Relaxed structures from a DFT study of atomic N adsorbed on hydroxylated monoclinic ZrO2(-111), with 2.3 terminal OH, 2.3 bridging OH and 2.3 H2O per nm²

They can include metastable forms and reference structures, such as a clean host or a free molecule. Learned potentials proposed many of the starting structures, and made any amorphous part.

A slab (H24NO84Zr36, net moment 1 μB), relaxed in r2SCAN+rVV10 with the first 54 atoms held:
145
Lattice="11.9703 0 0 -4.9808 11.1149 0 0 0 28" pbc="T T F"
H 5.86 0.413 5.001
H 0.212 4.119 5
H 6.529 7.819 5
H 2.756 1.686 5.136
H 9.077 5.382 5.142
H 3.428 9.094 5.138
O 3.111 2.58 5.241
H 2.304 3.185 5.204
O -2.541 6.278 5.242
H 8.622 6.88 5.203
O 3.781 9.988 5.242
H 2.974 10.592 5.203
O 6.649 0.411 5.551
O 0.999 4.117 5.552
O 7.317 7.815 5.551
H 7.423 2.475 5.791
H 1.771 6.178 5.792
H -3.879 9.885 5.791
O 7.936 3.178 6.227
O 2.284 6.881 6.227
O -3.366 10.587 6.227
O 10.723 0.509 6.805
O 5.073 4.215 6.805
O -0.578 7.92 6.805
O 4.259 0.51 6.94
O -1.391 4.214 6.941
O 4.928 7.92 6.941
Zr 3.949 6.026 7.35
Zr -1.702 9.731 7.35
Zr 9.599 2.321 7.351
Zr 3.822 2.596 7.441
Zr -1.828 6.301 7.441
Zr 4.492 10.006 7.441
O 8.315 0.715 7.514
O 2.665 4.42 7.515
O -2.986 8.125 7.513
Zr 6.312 0.16 7.612
O 1.773 2 7.566
Zr 0.662 3.865 7.612
O 8.094 5.705 7.568
Zr 6.982 7.569 7.612
O 2.442 9.41 7.565
Zr 0.514 0.441 7.912
Zr 6.833 4.146 7.912
Zr 1.183 7.851 7.912
O 5.869 2.146 8.228
O 0.219 5.851 8.228
O 6.539 9.556 8.228
O -0.573 2.288 8.497
O 5.747 5.994 8.497
O 0.096 9.698 8.497
O 8.567 3.174 8.825
O 2.917 6.88 8.825
O -2.733 10.584 8.825
O 3.764 2.887 9.499
O -1.879 6.597 9.494
O 4.438 10.292 9.489
O 6.671 0.191 9.874
O 1.026 3.905 9.884
O 7.339 7.606 9.879
O 0.224 0.338 10.046
O 6.54 4.041 10.046
O 0.889 7.736 10.051
Zr 5.513 2.038 10.386
Zr -0.127 5.747 10.407
Zr 6.185 9.45 10.396
O 4.255 0.451 10.675
Zr -0.257 2.345 10.655
O -1.403 4.167 10.66
Zr 6.058 6.049 10.674
O 4.923 7.865 10.691
Zr 0.414 9.743 10.659
O 9.732 1.739 10.832
Zr 8.586 3.562 10.837
O 4.08 5.428 10.823
O -1.568 9.145 10.826
Zr -2.711 10.967 10.845
Zr 2.936 7.241 10.866
Zr 8.467 0.15 11.061
Zr 2.812 3.861 11.102
Zr -2.833 7.561 11.069
O 1.79 1.862 11.461
O 8.105 5.567 11.451
O 2.461 9.255 11.452
O 7.303 2.004 11.598
O 1.654 5.696 11.639
O -3.992 9.409 11.604
O 4.576 2.996 11.981
O -1.084 6.725 11.986
O 5.241 10.429 11.969
O -0.258 2.699 12.679
O 6.035 6.331 12.714
O 0.408 10.04 12.697
O 8.889 3.603 12.993
O 3.28 7.284 13.018
O -2.38 10.997 12.997
O 8.102 0.058 13.198
O -3.198 7.456 13.235
O 2.513 3.748 13.276
Zr 1.491 1.76 13.597
Zr 7.789 5.444 13.585
Zr 2.184 9.137 13.593
Zr 7.672 2.013 13.841
O 0.253 0.204 13.898
O 5.651 1.421 13.897
O -0.022 5.175 13.911
O 6.35 8.943 13.949
Zr -3.619 9.444 13.857
Zr 4.538 3.154 14.016
O 6.553 3.854 13.987
Zr 1.957 5.73 13.998
Zr -1.165 6.993 14.025
O 0.912 7.582 14.019
Zr 5.18 10.773 14.003
Zr -1.287 3.575 14.149
Zr 5.095 7.408 14.183
Zr -0.608 10.917 14.17
O 9.692 1.692 14.543
O -1.582 9.063 14.57
O 3.948 9.2 14.648
O 3.269 1.62 14.704
O 4.107 5.323 14.696
O -2.408 5.385 14.683
O 0.358 2.694 15.244
O 6.75 6.467 15.246
O 1.096 10.14 15.262
N 3.605 6.388 15.422
H 0.844 3.45 15.677
H 7.272 7.124 15.735
H 1.605 10.871 15.665
O 7.291 1.631 15.891
O -3.967 9.224 15.92
O 1.42 5.005 15.961
O 5.902 10.797 16.212
H 11.255 0.573 16.295
H 6.002 2.567 16.28
O 5.201 3.18 16.259
H 0.188 6.151 16.298
O -0.505 6.873 16.263
H 6.698 10.184 16.259
H 5.571 4.061 16.407
H -0.017 7.694 16.41
H 8.071 1.612 16.453
H -3.18 9.214 16.474
H 2.12 5.104 16.614

A slab (H24NO84Zr36, net moment 1 μB), relaxed in r2SCAN+rVV10 with the first 54 atoms held:
145
Lattice="11.9703 0 0 -4.9808 11.1149 0 0 0 28" pbc="T T F"
H 5.86 0.413 5.001
H 0.212 4.119 5
H 6.529 7.819 5
H 2.756 1.686 5.136
H 9.077 5.382 5.142
H 3.428 9.094 5.138
O 3.111 2.58 5.241
H 2.304 3.185 5.204
O -2.541 6.278 5.242
H 8.622 6.88 5.203
O 3.781 9.988 5.242
H 2.974 10.592 5.203
O 6.649 0.411 5.551
O 0.999 4.117 5.552
O 7.317 7.815 5.551
H 7.423 2.475 5.791
H 1.771 6.178 5.792
H -3.879 9.885 5.791
O 7.936 3.178 6.227
O 2.284 6.881 6.227
O -3.366 10.587 6.227
O 10.723 0.509 6.805
O 5.073 4.215 6.805
O -0.578 7.92 6.805
O 4.259 0.51 6.94
O -1.391 4.214 6.941
O 4.928 7.92 6.941
Zr 3.949 6.026 7.35
Zr -1.702 9.731 7.35
Zr 9.599 2.321 7.351
Zr 3.822 2.596 7.441
Zr -1.828 6.301 7.441
Zr 4.492 10.006 7.441
O 8.315 0.715 7.514
O 2.665 4.42 7.515
O -2.986 8.125 7.513
Zr 6.312 0.16 7.612
O 1.773 2 7.566
Zr 0.662 3.865 7.612
O 8.094 5.705 7.568
Zr 6.982 7.569 7.612
O 2.442 9.41 7.565
Zr 0.514 0.441 7.912
Zr 6.833 4.146 7.912
Zr 1.183 7.851 7.912
O 5.869 2.146 8.228
O 0.219 5.851 8.228
O 6.539 9.556 8.228
O -0.573 2.288 8.497
O 5.747 5.994 8.497
O 0.096 9.698 8.497
O 8.567 3.174 8.825
O 2.917 6.88 8.825
O -2.733 10.584 8.825
O 3.773 2.896 9.492
O -1.873 6.606 9.491
O 4.436 10.296 9.495
O 6.672 0.2 9.873
O 1.026 3.909 9.88
O 7.341 7.607 9.88
O 0.22 0.332 10.047
O 0.889 7.745 10.045
O 6.541 4.032 10.054
Zr 5.517 2.042 10.401
Zr -0.134 5.75 10.402
Zr 6.188 9.45 10.399
O -1.402 4.159 10.646
Zr 0.407 9.756 10.647
O 4.245 0.458 10.657
Zr -0.256 2.346 10.657
Zr 6.07 6.045 10.675
O 4.922 7.868 10.683
O 9.739 1.727 10.84
Zr 8.592 3.548 10.847
O 4.084 5.448 10.845
O -1.567 9.145 10.842
Zr -2.716 10.965 10.844
Zr 2.941 7.267 10.85
Zr 8.471 0.139 11.08
Zr 2.821 3.861 11.074
Zr -2.832 7.553 11.077
O 1.787 1.86 11.437
O 8.131 5.557 11.432
O 2.437 9.278 11.441
O 7.314 1.976 11.62
O 1.667 5.718 11.614
O -3.995 9.406 11.613
O 4.565 3.001 11.981
O -1.09 6.696 11.987
O 5.24 10.41 11.984
O -0.249 2.712 12.684
O 6.091 6.35 12.693
O 0.399 10.111 12.691
O 8.917 3.598 13
O 3.249 7.373 13.044
O -2.402 11.028 13.002
O 2.447 3.745 13.225
O -3.195 7.452 13.237
O 8.135 0.001 13.263
Zr 1.505 1.771 13.575
Zr 7.819 5.44 13.582
Zr 2.081 9.186 13.579
O 0.237 0.204 13.895
O 5.663 1.451 13.946
Zr 7.671 2.011 13.872
O 6.577 3.863 13.937
Zr 2.031 5.737 13.871
O 0.886 7.601 13.906
Zr -3.626 9.431 13.863
Zr 4.516 3.31 14.025
O 0.022 5.174 13.97
Zr -1.15 7.004 14.036
O 6.315 8.901 13.989
Zr 5.227 10.752 14.026
Zr -1.268 3.592 14.162
Zr 5.055 7.295 14.179
Zr -0.63 11.014 14.174
O 9.728 1.68 14.546
O 4.07 5.343 14.487
O -1.597 9.087 14.534
O 3.255 1.698 14.695
O -2.384 5.387 14.692
N 3.82 9.12 14.974
O 0.399 2.718 15.27
O 6.753 6.398 15.252
O 0.986 10.133 15.291
H 0.919 3.405 15.722
H 1.539 10.804 15.729
H 7.244 7.063 15.759
O 7.323 1.733 15.925
O 1.695 5.527 15.926
O 4.033 8.207 15.896
O -3.957 9.248 15.927
O 5.214 3.296 16.236
O -0.427 7.035 16.23
O 5.902 10.744 16.232
H 6.016 2.689 16.275
H 0.39 6.44 16.263
H -0.082 7.933 16.34
H 6.714 10.142 16.279
H 11.226 0.525 16.357
H 5.57 4.187 16.36
H 8.106 1.713 16.483
H 2.479 5.608 16.48
H -3.171 9.237 16.48

A slab (H24NO84Zr36, net moment 1 μB), relaxed in r2SCAN+rVV10 with the first 54 atoms held:
145
Lattice="11.9703 0 0 -4.9808 11.1149 0 0 0 28" pbc="T T F"
H 5.86 0.413 5.001
H 0.212 4.119 5
H 6.529 7.819 5
H 2.756 1.686 5.136
H 9.077 5.382 5.142
H 3.428 9.094 5.138
O 3.111 2.58 5.241
H 2.304 3.185 5.204
O -2.541 6.278 5.242
H 8.622 6.88 5.203
O 3.781 9.988 5.242
H 2.974 10.592 5.203
O 6.649 0.411 5.551
O 0.999 4.117 5.552
O 7.317 7.815 5.551
H 7.423 2.475 5.791
H 1.771 6.178 5.792
H -3.879 9.885 5.791
O 7.936 3.178 6.227
O 2.284 6.881 6.227
O -3.366 10.587 6.227
O 10.723 0.509 6.805
O 5.073 4.215 6.805
O -0.578 7.92 6.805
O 4.259 0.51 6.94
O -1.391 4.214 6.941
O 4.928 7.92 6.941
Zr 3.949 6.026 7.35
Zr -1.702 9.731 7.35
Zr 9.599 2.321 7.351
Zr 3.822 2.596 7.441
Zr -1.828 6.301 7.441
Zr 4.492 10.006 7.441
O 8.315 0.715 7.514
O 2.665 4.42 7.515
O -2.986 8.125 7.513
Zr 6.312 0.16 7.612
O 1.773 2 7.566
Zr 0.662 3.865 7.612
O 8.094 5.705 7.568
Zr 6.982 7.569 7.612
O 2.442 9.41 7.565
Zr 0.514 0.441 7.912
Zr 6.833 4.146 7.912
Zr 1.183 7.851 7.912
O 5.869 2.146 8.228
O 0.219 5.851 8.228
O 6.539 9.556 8.228
O -0.573 2.288 8.497
O 5.747 5.994 8.497
O 0.096 9.698 8.497
O 8.567 3.174 8.825
O 2.917 6.88 8.825
O -2.733 10.584 8.825
O 3.773 2.895 9.498
O -1.88 6.602 9.492
O 4.444 10.298 9.491
O 6.677 0.214 9.88
O 1.023 3.899 9.881
O 7.344 7.609 9.878
O 0.222 0.334 10.049
O 6.541 4.034 10.048
O 0.887 7.743 10.051
Zr 5.507 2.043 10.395
Zr -0.133 5.752 10.399
Zr 6.195 9.449 10.397
O 4.245 0.462 10.645
O -1.401 4.16 10.649
Zr -0.26 2.338 10.665
Zr 6.059 6.049 10.658
O 4.922 7.867 10.669
Zr 0.419 9.757 10.672
O 9.725 1.735 10.839
Zr 8.598 3.567 10.832
O 4.083 5.438 10.841
Zr 2.933 7.271 10.855
O -1.56 9.146 10.856
Zr -2.706 10.968 10.857
Zr 8.471 0.127 11.07
Zr 2.814 3.859 11.078
Zr -2.83 7.56 11.078
O 8.102 5.565 11.442
O 2.471 9.272 11.436
O 1.783 1.859 11.454
O 7.306 2.003 11.64
O 1.653 5.702 11.606
O -3.986 9.41 11.611
O 4.579 3.001 12
O -1.099 6.691 11.983
O 5.245 10.415 11.977
O -0.276 2.675 12.7
O 6.062 6.377 12.69
O 0.447 10.146 12.671
O 8.908 3.621 12.979
O 3.237 7.313 13.008
O -2.389 11.034 13.033
O 8.122 0.048 13.231
O 2.454 3.753 13.223
O -3.204 7.442 13.237
Zr 1.503 1.752 13.599
Zr 7.816 5.461 13.588
Zr 2.1 9.192 13.63
Zr 7.661 2.034 13.774
O 0.235 0.193 13.942
Zr 2.008 5.729 13.86
O 0.886 7.576 13.906
O 6.341 8.873 13.935
Zr -3.627 9.44 13.866
O 5.698 1.486 14.042
Zr 4.501 3.305 14.032
O 6.59 3.878 14.016
O -0.003 5.157 13.957
Zr -1.154 6.998 14.032
Zr 5.181 10.692 14.017
Zr 5.028 7.296 14.142
Zr -1.285 3.579 14.169
Zr -0.59 10.969 14.243
O 4.06 5.385 14.535
O -1.591 9.052 14.526
O 9.626 1.707 14.606
O 3.26 1.748 14.706
O -2.409 5.381 14.701
O 3.962 9.101 14.659
O 0.377 2.717 15.283
O 6.688 6.425 15.28
N 1.118 10.007 15.366
H 0.891 3.421 15.717
H 7.2 7.126 15.72
O 1.665 5.444 15.92
O -3.983 9.204 15.928
O 7.354 1.6 16.104
H 5.5 4.488 16.224
O -0.453 6.97 16.242
O 0.356 10.73 16.168
O 5.883 10.767 16.239
H 11.252 0.538 16.288
H 6.694 0.887 16.251
O 5.134 3.592 16.312
H 0.361 6.376 16.273
H 6.679 10.148 16.28
H -0.118 7.862 16.409
H 8.196 1.306 16.477
H 5.896 3.03 16.519
H 2.451 5.438 16.474
H -3.2 9.207 16.487

A slab (H24NO84Zr36, net moment 1 μB), relaxed in r2SCAN+rVV10 with the first 54 atoms held:
145
Lattice="11.9703 0 0 -4.9808 11.1149 0 0 0 28" pbc="T T F"
H 5.86 0.413 5.001
H 0.212 4.119 5
H 6.529 7.819 5
H 2.756 1.686 5.136
H 9.077 5.382 5.142
H 3.428 9.094 5.138
O 3.111 2.58 5.241
H 2.304 3.185 5.204
O -2.541 6.278 5.242
H 8.622 6.88 5.203
O 3.781 9.988 5.242
H 2.974 10.592 5.203
O 6.649 0.411 5.551
O 0.999 4.117 5.552
O 7.317 7.815 5.551
H 7.423 2.475 5.791
H 1.771 6.178 5.792
H -3.879 9.885 5.791
O 7.936 3.178 6.227
O 2.284 6.881 6.227
O -3.366 10.587 6.227
O 10.723 0.509 6.805
O 5.073 4.215 6.805
O -0.578 7.92 6.805
O 4.259 0.51 6.94
O -1.391 4.214 6.941
O 4.928 7.92 6.941
Zr 3.949 6.026 7.35
Zr -1.702 9.731 7.35
Zr 9.599 2.321 7.351
Zr 3.822 2.596 7.441
Zr -1.828 6.301 7.441
Zr 4.492 10.006 7.441
O 8.315 0.715 7.514
O 2.665 4.42 7.515
O -2.986 8.125 7.513
Zr 6.312 0.16 7.612
O 1.773 2 7.566
Zr 0.662 3.865 7.612
O 8.094 5.705 7.568
Zr 6.982 7.569 7.612
O 2.442 9.41 7.565
Zr 0.514 0.441 7.912
Zr 6.833 4.146 7.912
Zr 1.183 7.851 7.912
O 5.869 2.146 8.228
O 0.219 5.851 8.228
O 6.539 9.556 8.228
O -0.573 2.288 8.497
O 5.747 5.994 8.497
O 0.096 9.698 8.497
O 8.567 3.174 8.825
O 2.917 6.88 8.825
O -2.733 10.584 8.825
O 3.774 2.899 9.491
O -1.882 6.611 9.499
O 4.444 10.301 9.492
O 6.677 0.198 9.874
O 1.024 3.91 9.885
O 7.349 7.606 9.891
O 6.541 4.043 10.048
O 0.221 0.332 10.051
O 0.894 7.747 10.05
Zr 5.52 2.04 10.396
Zr -0.159 5.762 10.422
Zr 6.198 9.45 10.401
O 4.248 0.461 10.644
O -1.412 4.154 10.631
Zr -0.258 2.351 10.656
Zr 6.068 6.055 10.663
O 4.92 7.87 10.656
Zr 0.415 9.755 10.66
Zr 8.587 3.558 10.845
O 4.081 5.445 10.838
Zr 2.944 7.273 10.838
Zr -2.71 10.964 10.842
O 9.739 1.734 10.851
O -1.556 9.145 10.857
Zr 8.473 0.146 11.072
Zr 2.82 3.855 11.064
Zr -2.8 7.542 11.12
O 1.785 1.867 11.435
O 8.098 5.566 11.462
O 2.459 9.272 11.451
O 7.305 1.997 11.607
O 1.658 5.712 11.624
O -3.981 9.4 11.623
O 4.566 3.003 11.981
O -1.097 6.653 12.012
O 5.235 10.404 11.982
O -0.228 2.753 12.69
O 6.04 6.386 12.704
O 0.429 10.136 12.683
O 8.913 3.599 12.991
O 3.273 7.318 12.999
O -2.39 11.054 12.987
O 8.12 0.053 13.232
O 2.477 3.764 13.239
O -3.189 7.448 13.295
Zr 1.504 1.752 13.569
Zr 7.829 5.458 13.595
Zr 2.159 9.175 13.597
Zr 1.996 5.76 13.794
O 0.239 0.192 13.888
O 5.658 1.493 13.945
Zr 7.671 2.03 13.855
O 6.563 3.9 13.943
O 0.905 7.609 13.923
Zr -3.623 9.447 13.858
Zr 4.522 3.288 14.021
O 6.325 8.885 13.952
Zr 5.179 10.721 14.024
O 0.068 5.162 14.125
Zr -1.28 3.573 14.178
Zr -1.141 7.024 14.226
Zr 5.058 7.318 14.167
Zr -0.607 11 14.156
O 9.719 1.687 14.548
O -1.592 9.158 14.52
O 3.256 1.705 14.698
O 9.568 5.328 14.697
O 4 5.39 14.657
O 3.928 9.113 14.69
O 0.366 2.618 15.292
O 6.702 6.434 15.281
O 1.082 10.178 15.252
H 7.224 7.133 15.715
H 1.593 10.893 15.676
H 0.901 3.193 15.85
O 7.317 1.706 15.91
O -3.981 9.158 15.911
N 1.819 5.859 16.099
O 5.248 3.307 16.241
H 3.562 5.407 16.206
O -0.781 7.079 16.227
O 5.909 10.743 16.219
H 11.27 0.516 16.302
H 6.014 2.652 16.273
H 5.685 4.167 16.325
H 6.699 10.12 16.267
H 8.1 1.691 16.469
H -0.496 7.954 16.512
H -3.196 9.102 16.465
H 0.992 6.137 16.644
O 2.847 5.604 16.907

A slab (H24NO84Zr36, net moment 1 μB), relaxed in r2SCAN+rVV10 with the first 54 atoms held:
145
Lattice="11.9703 0 0 -4.9808 11.1149 0 0 0 28" pbc="T T F"
H 5.86 0.413 5.001
H 0.212 4.119 5
H 6.529 7.819 5
H 2.756 1.686 5.136
H 9.077 5.382 5.142
H 3.428 9.094 5.138
O 3.111 2.58 5.241
H 2.304 3.185 5.204
O -2.541 6.278 5.242
H 8.622 6.88 5.203
O 3.781 9.988 5.242
H 2.974 10.592 5.203
O 6.649 0.411 5.551
O 0.999 4.117 5.552
O 7.317 7.815 5.551
H 7.423 2.475 5.791
H 1.771 6.178 5.792
H -3.879 9.885 5.791
O 7.936 3.178 6.227
O 2.284 6.881 6.227
O -3.366 10.587 6.227
O 10.723 0.509 6.805
O 5.073 4.215 6.805
O -0.578 7.92 6.805
O 4.259 0.51 6.94
O -1.391 4.214 6.941
O 4.928 7.92 6.941
Zr 3.949 6.026 7.35
Zr -1.702 9.731 7.35
Zr 9.599 2.321 7.351
Zr 3.822 2.596 7.441
Zr -1.828 6.301 7.441
Zr 4.492 10.006 7.441
O 8.315 0.715 7.514
O 2.665 4.42 7.515
O -2.986 8.125 7.513
Zr 6.312 0.16 7.612
O 1.773 2 7.566
Zr 0.662 3.865 7.612
O 8.094 5.705 7.568
Zr 6.982 7.569 7.612
O 2.442 9.41 7.565
Zr 0.514 0.441 7.912
Zr 6.833 4.146 7.912
Zr 1.183 7.851 7.912
O 5.869 2.146 8.228
O 0.219 5.851 8.228
O 6.539 9.556 8.228
O -0.573 2.288 8.497
O 5.747 5.994 8.497
O 0.096 9.698 8.497
O 8.567 3.174 8.825
O 2.917 6.88 8.825
O -2.733 10.584 8.825
O 3.771 2.888 9.494
O -1.88 6.599 9.493
O 4.439 10.301 9.496
O 6.673 0.196 9.882
O 1.023 3.903 9.876
O 7.343 7.607 9.879
O 0.219 0.333 10.047
O 6.543 4.039 10.049
O 0.891 7.744 10.047
Zr 5.516 2.043 10.402
Zr -0.132 5.748 10.401
Zr 6.183 9.45 10.402
O 4.251 0.457 10.675
Zr -0.256 2.345 10.657
O -1.402 4.164 10.66
Zr 6.066 6.049 10.662
O 4.919 7.865 10.671
Zr 0.413 9.752 10.66
O 9.735 1.734 10.839
Zr 8.589 3.556 10.848
O 4.087 5.439 10.836
Zr 2.936 7.251 10.849
O -1.567 9.149 10.835
Zr -2.717 10.969 10.844
Zr 8.471 0.147 11.081
Zr 2.817 3.857 11.079
Zr -2.828 7.559 11.076
O 1.782 1.861 11.445
O 8.111 5.563 11.452
O 2.46 9.26 11.452
O 7.312 1.996 11.616
O 1.656 5.702 11.613
O -3.993 9.407 11.611
O 4.576 3.009 11.983
O -1.072 6.724 11.98
O 5.236 10.413 11.989
O -0.259 2.697 12.686
O 6.074 6.397 12.692
O 0.423 10.079 12.696
O 8.911 3.613 13.01
O 3.241 7.308 13.014
O -2.401 11.024 12.996
O 8.108 0.031 13.244
O 2.47 3.746 13.22
O -3.183 7.45 13.239
Zr 1.489 1.762 13.594
Zr 7.823 5.455 13.597
Zr 2.178 9.143 13.586
O 0.242 0.186 13.942
O 5.662 1.458 13.944
Zr 7.668 2.018 13.87
O -0.004 5.179 13.938
Zr 2.003 5.705 13.913
Zr -3.637 9.434 13.862
Zr 4.513 3.304 14.027
O 6.572 3.887 13.955
Zr -1.137 7.011 14.032
O 6.33 8.877 13.958
Zr 5.181 10.708 14.036
O 0.923 7.592 14.053
Zr -0.621 10.999 14.135
Zr -1.27 3.574 14.167
Zr 5.044 7.276 14.162
O 4.098 5.38 14.541
O -1.579 9.103 14.532
O 9.712 1.671 14.555
O 3.26 1.692 14.683
O -2.387 5.4 14.72
O 3.927 9.095 14.698
O 0.404 2.744 15.256
O 6.728 6.442 15.274
O 1.031 10.119 15.301
H 0.937 3.489 15.638
H 7.239 7.162 15.689
H 1.542 10.826 15.739
O 7.306 1.698 15.925
O 1.75 5.066 15.863
O -3.968 9.138 15.922
O 5.207 3.285 16.245
H 0.362 8.733 16.215
O 5.89 10.704 16.247
H 5.999 2.666 16.281
N -0.586 7.093 16.333
H 6.689 10.093 16.282
H 11.237 0.478 16.355
H 5.584 4.17 16.352
H 2.569 4.99 16.362
H 8.094 1.686 16.477
H -3.171 9.144 16.462
O 0.149 8.048 16.905
H -0.684 6.373 17.05
